Simulation summary

crystal	system	theory	remark	electrostatic potential step at s = 1.99 Å (vacuum above minus below) [V]	electrostatic potential step at s = 2.33 Å (vacuum above minus below) [V]
2D Ga2Se3 monolayer of the α-In2Se3 structure type	at +1% biaxial strain, uniform polarization reversal at fixed lattice, starting with the fourfold metal below and sixfold above, s is the path length over all atoms	r²SCAN+rVV10	not checked against measurements	-0.22	0.00